DFT results

Crystal  Case  Theory  Remark  Initial-state chemical shift of the Ga 1s binding energy from its mean in the defect-free film [eV]  Ga 1s BE shift (initial state only, same atom, defective minus pristine) [eV]
amorphous InGaZnO4 (cooled at 270 K/ps)  Ga atom (bonded to 4 O; 2.76 Å from the defect) at interstitial H (charge -1; as H on metal; nearest metals Zn at 1.6 Å, Zn at 2.0 Å, In at 2.7 Å, Ga at 2.8 Å and Zn at 3.1 Å)  DFT-r2SCAN  not checked against measurements; a learned potential made the glass; usually not the lowest form at this charge; includes a lasting rearrangement of the glass; without the cell's charged background, about 0.2 eV higher per unit of positive charge; with the core hole its sign may differ  -0.54  -0.06